Simulation summary

Within DFT (r2SCAN), an O atom (bonded to 2 Ga and 1 Zn; 1.97 Å from the defect) at an O vacancy (charge +2; the missing O was bonded to 1 Ga and 2 Zn; nearest metals Zn at 2.3 Å, Zn at 2.4 Å, Zn at 2.9 Å, Ga at 3.0 Å and Ga at 3.1 Å) in non-crystalline In–Ga–Zn oxide with [In]:[Ga]:[Zn] = 1:3:6 (remark: not checked against measurements; a learned potential made the glass; includes a lasting rearrangement of the glass; without the cell's charged background, about 0.2 eV higher per unit of positive charge; with the core hole its sign may differ) is found to have an initial-state O 1s core-level shift (CLS) from the mean O binding energy in the defect-free film of -0.14 eV and an initial-state ΔBE(O 1s) vs. the same atom without the defect of 0.19 eV.

Within DFT (r2SCAN), an O atom (bonded to 3 Ga; 3.17 Å from the defect) at an O vacancy holding two H (charge +2; as one H on metal and a hydroxyl; the missing O was bonded to 2 Ga and 1 Zn; nearest metals Ga at 1.9 Å, Ga at 2.2 Å, Zn at 2.6 Å, Ga at 3.0 Å and Ga at 3.6 Å) in non-crystalline In–Ga–Zn oxide with [In]:[Ga]:[Zn] = 1:4:1 (remark: not checked against measurements; a learned potential made the glass; without the cell's charged background, about 0.2 eV higher per unit of positive charge; with the core hole its sign may differ) is found to have an initial-state O 1s core-level shift (CLS) from the mean O binding energy in the defect-free film of -0.01 eV and an initial-state ΔBE(O 1s) vs. the same atom without the defect of 0.23 eV.

Within DFT (r2SCAN), an O atom (bonded to 3 In; 2.36 Å from the defect) at interstitial H (charge -1; as H on metal; nearest metals In at 1.9 Å, In at 2.0 Å, In at 2.3 Å, Ga at 3.2 Å and In at 3.3 Å) in a-In-Ga-O (cation ratio In:Ga = 2:1) (remark: not checked against measurements; a learned potential made the glass; usually not the lowest form at this charge; without the cell's charged background, about 0.2 eV higher per unit of positive charge; with the core hole its sign may differ) is found to have an initial-state O 1s core-level shift (CLS) from the mean O binding energy in the defect-free film of -0.68 eV and an initial-state ΔBE(O 1s) vs. the same atom without the defect of -0.23 eV.

An O atom (bonded to 2 In and 1 Ga; 3.09 Å from the defect) at an O vacancy holding two H (charge 0; as two H on metals; the missing O was bonded to 1 In, 1 Ga and 1 Zn; nearest metals Ga at 1.7 Å, Zn at 2.0 Å, In at 2.6 Å, Zn at 3.0 Å and In at 3.6 Å) in a-InGaZnO4 at a low density of 5.24 g/cm³ was studied in DFT (r2SCAN) (remark: not checked against measurements; a learned potential made the glass; includes a lasting rearrangement of the glass; with the core hole its sign may differ), where its initial-state O 1s core-level shift (CLS) from the mean O binding energy in the defect-free film equals -0.41 eV and its initial-state ΔBE(O 1s) vs. the same atom without the defect equals 0.02 eV.

Within DFT (r2SCAN), an O atom (bonded to 2 Ga and 1 Zn; 2.64 Å from the defect) at an O vacancy (charge 0; the missing O was bonded to 2 Ga and 1 Zn; nearest metals Zn at 1.5 Å, Ga at 1.6 Å, Ga at 1.8 Å, Ga at 3.1 Å and Ga at 3.3 Å) in amorphous Ga-Zn oxide (Ga:Zn = 2:1) (remark: not checked against measurements; a learned potential made the glass; with the core hole its sign may differ) is found to have an initial-state O 1s core-level shift (CLS) from the mean O binding energy in the defect-free film of -0.39 eV and an initial-state ΔBE(O 1s) vs. the same atom without the defect of -0.17 eV.

An O atom (neighbours In at 2.01 Å (which has 6 O), In at 2.12 Å (6 O), In at 2.16 Å (5 O); 2.68 Å from the defect) at interstitial H (charge -1; as H on metal; nearest metals In at 1.8 Å, Zn at 1.9 Å, In at 2.8 Å, Zn at 2.9 Å and In at 2.9 Å) in amorphous In-Zn oxide (In:Zn = 5:1) was studied in DFT (r2SCAN) (remark: not checked against measurements; a learned potential made the glass; usually not the lowest form at this charge; without the cell's charged background, about 0.2 eV higher per unit of positive charge; with the core hole its sign may differ), where its initial-state O 1s core-level shift (CLS) from the mean O binding energy in the defect-free film equals -0.58 eV and its initial-state ΔBE(O 1s) vs. the same atom without the defect equals -0.68 eV.

An O atom (bonded to 2 In and 1 Ga; to 2 In and 2 Ga without the defect; 3.73 Å from the defect) at interstitial H (charge -1; as a hydroxyl; nearest metals Ga at 2.3 Å, Ga at 2.5 Å, In at 2.6 Å, In at 3.1 Å and In at 3.2 Å) in non-crystalline In–Ga–Zn oxide with [In]:[Ga]:[Zn] = 3:2:1 was studied in DFT (r2SCAN) (remark: not checked against measurements; a learned potential made the glass; metals trap two of the electrons, and in HSE06 such forms are almost never as stable as charge +1; includes a lasting rearrangement of the glass; without the cell's charged background, about 0.2 eV higher per unit of positive charge; with the core hole its sign may differ), where its initial-state O 1s core-level shift (CLS) from the mean O binding energy in the defect-free film equals -0.36 eV and its initial-state ΔBE(O 1s) vs. the same atom without the defect equals -0.16 eV.

An O atom (bonded to 3 In and 1 Ga; 3.33 Å from the defect) at an O vacancy holding one H (charge -1; as H on metal; the missing O was bonded to 4 In; nearest metals In at 2.0 Å, In at 2.3 Å, In at 2.3 Å, In at 2.3 Å and In at 3.6 Å) in a-In-Ga-O (cation ratio In:Ga = 3:1) was studied in DFT (r2SCAN) (remark: not checked against measurements; a learned potential made the glass; it may ionize in a larger cell; metals trap two of the electrons, and in HSE06 such forms are almost never as stable as charge +1; without the cell's charged background, about 0.2 eV higher per unit of positive charge; with the core hole its sign may differ), where its initial-state O 1s core-level shift (CLS) from the mean O binding energy in the defect-free film equals 0.16 eV and its initial-state ΔBE(O 1s) vs. the same atom without the defect equals -0.07 eV.